Cu₂O(111) slab with 7.3 HCl per nm² adsorbed on its originally bare surface, lateral cell area of 1.24 nm²
functional: r²SCAN+rVV10
remark: a rebuilt layer, which a real surface needn't reach
highest occupied energy level in the top half of the slab with respect to vacuum: -5.38 eV
local LUMO energy in the slab's upper half (vacuum level as zero): -4.01 eV

rearranged OH-terminated amorphous Al₂O₃ after adsorption of 0.9 HCl/nm², lateral cell area of 1.11 nm²
functional: r²SCAN+rVV10
remark: a rebuilt layer, which a real surface needn't reach; one patch of a glass that a learned potential made
highest occupied energy level in the top half of the slab with respect to vacuum: -6.03 eV
local LUMO energy in the slab's upper half (vacuum level as zero): -1.76 eV

initially bare tetragonal SrTiO3(001), TiO2-ended, after adsorbing 2.5 HBr per nm², 1.21 nm² cell
functional: HSE06//r²SCAN+rVV10
remark: a rebuilt layer, which a real surface needn't reach
highest occupied energy level in the top half of the slab with respect to vacuum: -7.74 eV
local LUMO energy in the slab's upper half (vacuum level as zero): -4.46 eV

GaN(0001) surface precovered with 3/4 ML NH₂ and 1/4 ML NH₃ atop Ga, with 7.6 HF per nm² then adsorbed, lateral cell area of 1.05 nm²
functional: r²SCAN+rVV10
remark: the polar slab has an unscreened field
highest occupied energy level in the top half of the slab with respect to vacuum: -5.69 eV
local LUMO energy in the slab's upper half (vacuum level as zero): -2.34 eV